Calculated properties

We ran GGA-PBEsol on N3 Nb1 Ti2 (space group I4/mmm) (biaxially strained by +1.2% in the (001) plane) and found that its relative change in the (001) interplanar spacing is -0.464 %.
We ran GGA-PBEsol on ordered W0.5Mo0.5O3 (space group P4mm) (biaxially strained by +1% in the (001) plane) and found that its relative change in the (001) interplanar spacing is -0.845 %.
We ran GGA-PBEsol on layered perovskite K2NiF4 (biaxially strained by +2.4% in the (001) plane) and found that its relative change in the (001) interplanar spacing is -1.423 %.
When Ba2Mn2Sb3Bi (space group I4mm) (+1.5% biaxial strain in the (001) plane) is calculated with GGA-PBE, the relative change in the (001) interplanar spacing is -1.308 %.
We ran GGA-PBE on Fe1 Nd1 Si1 (space group P4/nmm) (biaxially strained by -1.5% in the (001) plane) and found that its relative change in the (001) interplanar spacing is 1.512 %.
We ran GGA-PBE on ThCr2Si2-type BaRu2As2 (space group I4/mmm) (biaxially strained by -2.25% in the (001) plane) and found that its relative change in the (001) interplanar spacing is 3.063 %.
When KCdSb (space group P4/nmm) (+3% biaxial strain in the (001) plane) is calculated with GGA-PBEsol, the relative change in the (001) interplanar spacing is -2.342 %.
We ran GGA-PBE on Cu1 Si2 Zr1 (space group P4/nmm) (biaxially strained by -1% in the (001) plane) and found that its relative change in the (001) interplanar spacing is 1.018 %.
When Hf2 N1 (space group P42/mnm) (biaxially strained by +2% in the (001) plane) is calculated with GGA-PBEsol, the relative change in the (001) interplanar spacing is -0.990 %.
We ran GGA-PBE on Co2 Mn3 Ni1 (space group P4/mmm) (biaxially strained by -1.6% in the (001) plane) and found that its relative change in the (001) interplanar spacing is 1.717 %.
We ran GGA-PBEsol on BaFe2PbO6 (space group P4/mmm) (-1.6% biaxial strain in the (001) plane) and found that its relative change in the (001) interplanar spacing is 1.465 %.
We ran r2SCAN meta-GGA on Ag3Al5 (space group P4/mmm) (+1% biaxial strain in the (001) plane) and found that its relative change in the (001) interplanar spacing is -0.644 %.
We ran DFT-LDA on Bi1 Na1 O6 Ti2 (space group P4mm) (biaxially strained by +0.5% in the (001) plane) and found that its relative change in the (001) interplanar spacing is -0.814 %.
We ran r2SCAN meta-GGA on C1 Ca2 La1 P1 (space group P4mm) (biaxially strained by +0.75% in the (001) plane) and found that its relative change in the (001) interplanar spacing is -0.825 %.
We ran DFT-LDA on Ti1 W1 Zn6 (space group P4/mmm) (biaxially strained by +1% in the (001) plane) and found that its relative change in the (001) interplanar spacing is -0.993 %.
We ran GGA-PBE on gamma-TiH (space group P42/mmc) (-1.5% biaxial strain in the (001) plane) and found that its relative change in the (001) interplanar spacing is 1.291 %.
We ran r2SCAN meta-GGA on tetragonal Ruddlesden-Popper Sr3Hf2O7 (space group I4/mmm) (+0.8% biaxial strain in the (001) plane) and found that its relative change in the (001) interplanar spacing is -0.438 %.
When Ba2 O6 Sn1 Ta1 (space group P4/mmm) (biaxially strained by +1.2% in the (001) plane) is calculated with GGA-PBEsol, the relative change in the (001) interplanar spacing is -0.737 %.
We ran GGA-PBEsol on Al2 Mg1 S2 Se2 (space group I41md) (biaxially strained by +3.6% in the (001) plane) and found that its relative change in the (001) interplanar spacing is -5.002 %.
We ran r2SCAN meta-GGA on Th3Al2 (space group P4/mbm) (+1.5% biaxial strain in the (001) plane) and found that its relative change in the (001) interplanar spacing is -1.663 %.
When Ta2Se8I (space group I422) (+0.8% biaxial strain in the (001) plane) is calculated with GGA-PBE, the relative change in the (001) interplanar spacing is -0.103 %.
When ordered AlAs0.5Sb0.5 (space group P-4m2) (biaxially strained by +1% in the (001) plane) is calculated with GGA-PBEsol, the relative change in the (001) interplanar spacing is -1.021 %.
When TiVO4 (space group P-421m) (+1.5% biaxial strain in the (001) plane) is calculated with GGA-PBEsol, the relative change in the (001) interplanar spacing is -0.996 %.
When Nb1 W2 (space group I4/mmm) (biaxially strained by +1.6% in the (001) plane) is calculated with GGA-PBE, the relative change in the (001) interplanar spacing is -1.274 %.
We ran GGA-PBE on SnSi3 (space group P-4m2) (+3% biaxial strain in the (001) plane) and found that its relative change in the (001) interplanar spacing is -2.390 %.
We ran r2SCAN meta-GGA on ordered Ga0.125Al0.875As (space group P-4m2) (biaxially strained by +3% in the (001) plane) and found that its relative change in the (001) interplanar spacing is -2.916 %.
We ran DFT-LDA on O3 Pb1 Ti1 (space group P4mm) (biaxially strained by +1.2% in the (001) plane) and found that its relative change in the (001) interplanar spacing is -1.757 %.
We ran rev-vdW-DF2 on Cu1 O2 Sn1 (space group P4mm) (biaxially strained by +1.5% in the (001) plane) and found that its relative change in the (001) interplanar spacing is -3.007 %.
When C5 Si3 W2 (space group I-4m2) (biaxially strained by -1% in the (001) plane) is calculated with r2SCAN meta-GGA, the relative change in the (001) interplanar spacing is 0.891 %.
We ran GGA-PBEsol on Hf1 Mn1 O6 Sr2 (space group P4/mmm) (biaxially strained by -1.2% in the (001) plane) (remark: not the ground state) and found that its relative change in the (001) interplanar spacing is 0.573 %.
When Ba2TiSnO6 (space group P4/mmm) (+1.6% biaxial strain in the (001) plane) is calculated with r2SCAN meta-GGA, the relative change in the (001) interplanar spacing is -1.041 %.
When ordered CdS0.2Se0.8 (space group R3m) (biaxially strained by +1% in the (001) plane) is calculated with GGA-PBEsol, the relative change in the (001) interplanar spacing is -0.889 %.